Simulation summary

[harmonic transition-state theory on r2SCAN+rVV10//rev-vdW-DF2] reaction MoCp2Cl2* → MoCpCl2* + (Cp)* on Mo(110) precovered with 3.4 C2H5 per nm², cell cross-section 1.75 nm^2 (remark: the same calculation in rev-vdW-DF2 missed its lab check on clean surfaces' barriers; an adsorbed state may be short-lived; it may split as it lands; only an estimate, as no saddle converged; may be too fast, as any rise to the separated fragments isn't counted): log10 of the forward rate constant in s⁻¹ (200 °C) = 6.1, log10 of the forward rate constant in s⁻¹ (300 °C) = 7.5, log10 of the forward rate constant in s⁻¹ (400 °C) = 8.4